Simulation summary

Pd2Au5Ag [Pbam, no. 55], Cu_{Ag} center, 1/4 substitution by GGA-PBEsol => DOS within ~0.4 eV of EF 0.372 states/eV per atom